Computed values

compound & space group & functional & remark & calculated bandgap [eV] & observed \\
\hline
BaY$_{2}$Te$_{4}$ & I$\bar{4}$2d & HSE06 & - & 1.78 & - \\
AgVF$_{6}$ & C2/m & HSE06 & - & 2.17 & - \\
Nb$_{3}$Ir$_{5}$ & I4/mmm & r2SCAN & - & 0.00 & - \\
La$_{2}$IrSi$_{3}$ & Fddd & r2SCAN+rVV10 & - & 0.00 & - \\
Bi$_{6}$MgO$_{4}$(PO$_{4}$)$_{4}$ & P$\bar{1}$ & HSE06 & - & 4.81 & - \\
Bi$_{3}$Ga$_{2}$IrO$_{9}$ & P$\bar{1}$ & HSE06+D3 & - & 2.06 & - \\
Rb$_{2}$GdScO$_{4}$ & P$\bar{3}$1m & HSE06 & - & 5.03 & - \\
BiIn$_{2}$O$_{3}$F$_{3}$ & P2/c & G0W0 with spin-orbit coupling & - & 4.09 & - \\
BiCuS & P1 & HSE06 with spin-orbit coupling & - & 0.00 & - \\
AuTiRuO$_{6}$ & P2/m & r2SCAN & - & 0.00 & - \\
SrB$_{5}$C$_{2}$N$_{2}$H$_{3}$ & Cmc2$_{1}$ & HSE06 & - & 2.47 & - \\
YBi$_{3}$O$_{6}$ & I$\bar{4}$2m & r2SCAN+U & - & 2.78 & - \\
ErZnIn & P6$_{3}$mc & r2SCAN & 4f levels left out & 0.00 & - \\
cooperite (PtS) & - & HSE06 & - & 1.64 & optical gap 0.8 eV (298 K) \\
chalcostibite CuSbS$_{2}$ & - & r2SCAN+rVV10 & - & 0.97 & band gap 1.5 eV \\
MgHgCd2Se4 & I-42m & HSE06 with spin-orbit coupling & - & 1.48 & - \\